First-principles data

r2SCAN run on zinc-blende BAs, H at an interstitial site (Hᵢ), charge state -1, C_3v symmetry finished: length of the H–B bond at the defect center in a supercell of 64 lattice sites with single-k-point sampling = 1.202 angstrom, net spin magnetic moment = 0 μ_B
r2SCAN run on c-BN, vacancy-H pair (V_{N}–Hᵢ), q = +1, near-C_3v geometry finished: length of the defect's H-B bond = 1.216 angstrom, net spin magnetic moment = 1 μ_B